1. MnNi5 intermetallic (No. 65): PBEsol (remark: without LO-TO splitting) maximum zone-center phonon frequency (no LO-TO splitting) 292 cm^-1
2. ordered Sn0.25Ge0.125Si0.625 (No. 156): PBEsol enthalpy of formation 0.14 eV atom⁻¹
3. Rb2In2As2O (No. 12): TASK electron effective mass 0.36 m_e
4. lead titanium niobium oxide Pb2TiNbO6 (No. 123), -1% biaxial strain in the (001) plane: r2SCAN (remark: without LO-TO splitting) maximum zone-center phonon frequency (no LO-TO splitting) 597 cm^-1